Simulation summary

Formula  Space group  Theory  Result  measured
La$_{2}$HfN$_{2}$S$_{2}$  I4/mmm  MACE-MPA-0 (machine-learned potential)  Voigt–Reuss–Hill shear modulus 55.00 GPa; VRH Young's modulus 139.1 GPa; elastic stiffness coefficient c$_{11}$ 226.9 GPa; elastic stiffness coefficient c$_{12}$ 79.71 GPa; elastic stiffness coefficient c$_{13}$ 50.82 GPa; elastic stiffness coefficient c$_{33}$ 122.1 GPa  -
Na$_{6}$H$_{4}$ClF  C2/m  PET-MAD-S 1.6 (machine-learned potential)  Voigt–Reuss–Hill shear modulus 17.64 GPa; VRH Young's modulus 42.19 GPa; Poisson's ratio (Voigt–Reuss–Hill average) 0.196; polycrystalline P-wave velocity 5.105 km s⁻¹; v$_{t}$ (polycrystal) 3.140 km s⁻¹; Debye temperature derived from elastic moduli 416.5 K  -
Hf$_{2}$Ni$_{3}$CuGa$_{2}$  P3m1  PET-OMat-S (machine-learned potential)  Voigt–Reuss–Hill shear modulus 61.39 GPa; VRH Young's modulus 161.7 GPa; elastic stiffness coefficient c$_{11}$ 232.9 GPa; elastic stiffness coefficient c$_{12}$ 112.0 GPa; elastic stiffness coefficient c$_{13}$ 99.34 GPa; elastic stiffness coefficient c$_{33}$ 237.1 GPa  -
SiSn  I$\bar{4}$  PET-OMAD-S (machine-learned potential)  Voigt–Reuss–Hill shear modulus 27.32 GPa; VRH Young's modulus 70.88 GPa; elastic stiffness coefficient c$_{11}$ 88.05 GPa; elastic stiffness coefficient c$_{12}$ 40.22 GPa; elastic stiffness coefficient c$_{13}$ 45.84 GPa; elastic stiffness coefficient c$_{33}$ 84.71 GPa  -
Ce$_{5}$P$_{4}$S  Immm  PET-OMat-S (machine-learned potential)  Voigt–Reuss–Hill shear modulus 44.26 GPa; VRH Young's modulus 109.4 GPa; Poisson's ratio (Voigt–Reuss–Hill average) 0.235; polycrystalline P-wave velocity 4.656 km s⁻¹; v$_{t}$ (polycrystal) 2.739 km s⁻¹; Debye temperature derived from elastic moduli 312.9 K  -
TaV$_{3}$Ni$_{4}$  Pmm2  PET-OMat-S (machine-learned potential)  Voigt–Reuss–Hill shear modulus 68.47 GPa; VRH Young's modulus 184.1 GPa; Poisson's ratio (Voigt–Reuss–Hill average) 0.345; polycrystalline P-wave velocity 5.572 km s⁻¹; v$_{t}$ (polycrystal) 2.713 km s⁻¹; Debye temperature derived from elastic moduli 389.1 K  -
Ti$_{4}$PtAl$_{5}$  P4/mmm  PET-OMat-S (machine-learned potential)  Voigt–Reuss–Hill shear modulus 63.99 GPa; VRH Young's modulus 162.7 GPa; elastic stiffness coefficient c$_{11}$ 191.2 GPa; elastic stiffness coefficient c$_{12}$ 69.08 GPa; elastic stiffness coefficient c$_{13}$ 98.12 GPa; elastic stiffness coefficient c$_{33}$ 153.1 GPa  -
Nb$_{3}$MoRu$_{2}$  P4/mmm  GAM  Voigt–Reuss–Hill shear modulus 100.2 GPa; VRH Young's modulus 261.3 GPa; elastic stiffness coefficient c$_{11}$ 335.8 GPa; elastic stiffness coefficient c$_{12}$ 181.4 GPa; elastic stiffness coefficient c$_{13}$ 150.1 GPa; elastic stiffness coefficient c$_{33}$ 368.6 GPa  -
YZn2SbO6  R3  GGA-PBEsol  Voigt–Reuss–Hill shear modulus 63.38 GPa; VRH Young's modulus 166.9 GPa; elastic stiffness coefficient c$_{11}$ 267.8 GPa; elastic stiffness coefficient c$_{12}$ 133.7 GPa; elastic stiffness coefficient c$_{13}$ 98.88 GPa  -
HfNi4Li  F-43m  SevenNet-l3i5 (machine-learned potential)  Voigt–Reuss–Hill shear modulus 54.35 GPa; VRH Young's modulus 147.8 GPa; elastic stiffness coefficient c$_{11}$ 233.3 GPa; elastic stiffness coefficient c$_{12}$ 146.7 GPa; elastic stiffness coefficient c$_{44}$ 63.24 GPa; Poisson's ratio (Voigt–Reuss–Hill average) 0.360  -
SnGeS$_{2}$  R$\bar{3}$m  PET-OMAD-S (machine-learned potential)  Voigt–Reuss–Hill shear modulus 28.84 GPa; VRH Young's modulus 75.05 GPa; elastic stiffness coefficient c$_{11}$ 98.54 GPa; elastic stiffness coefficient c$_{12}$ 29.49 GPa; elastic stiffness coefficient c$_{13}$ 55.65 GPa; elastic stiffness coefficient c$_{33}$ 91.11 GPa  -
Mg2PbS3  P-3m1  MACE-MPA-0 (machine-learned potential)  Voigt–Reuss–Hill shear modulus 36.20 GPa; VRH Young's modulus 91.50 GPa; elastic stiffness coefficient c$_{11}$ 106.9 GPa; elastic stiffness coefficient c$_{12}$ 42.79 GPa; elastic stiffness coefficient c$_{13}$ 41.08 GPa; elastic stiffness coefficient c$_{33}$ 117.4 GPa  -
FeCo2Ni  P2/m  SevenNet-l3i5 (machine-learned potential)  Voigt–Reuss–Hill shear modulus 68.02 GPa; VRH Young's modulus 178.3 GPa; Poisson's ratio (Voigt–Reuss–Hill average) 0.311; polycrystalline P-wave velocity 5.359 km s⁻¹; v$_{t}$ (polycrystal) 2.807 km s⁻¹; Debye temperature derived from elastic moduli 418.1 K  -
orthorhombic perovskite magnesium titanate  Pnma  GGA-PBEsol  Voigt–Reuss–Hill shear modulus 111.7 GPa; VRH Young's modulus 281.1 GPa; Poisson's ratio (Voigt–Reuss–Hill average) 0.259; polycrystalline P-wave velocity 9.176 km s⁻¹; v$_{t}$ (polycrystal) 5.236 km s⁻¹  MgTiO3 (ilmenite structure, R-3): longitudinal speed of sound 8.38 km/s (polycrystal), transverse speed of sound 4.49 km/s (polycrystal)
Mn$_{5}$Rh  Amm2  SevenNet-0 (machine-learned potential)  Voigt–Reuss–Hill shear modulus 58.08 GPa; VRH Young's modulus 164.5 GPa; Poisson's ratio (Voigt–Reuss–Hill average) 0.416; polycrystalline P-wave velocity 6.676 km s⁻¹; v$_{t}$ (polycrystal) 2.534 km s⁻¹; Debye temperature derived from elastic moduli 378.6 K  -
Ag$_{2}$HgGeSeTe$_{3}$  Ama2  PET-OMat-S (machine-learned potential)  Voigt–Reuss–Hill shear modulus 12.85 GPa; VRH Young's modulus 34.65 GPa; maximum phonon frequency at Γ (simulation cell) 222.6 cm^-1; configurational energy relative to the ordered Cm structure containing 50% unlike pairs 3.628 meV/atom; Poisson's ratio (Voigt–Reuss–Hill average) 0.349; polycrystalline P-wave velocity 2.986 km s⁻¹  -